Simulation summary

Ba3MgAg2 (space group P4/mmm); PET-MAD-S 1.6 (machine-learned potential); volume: 35.7 Å³ per atom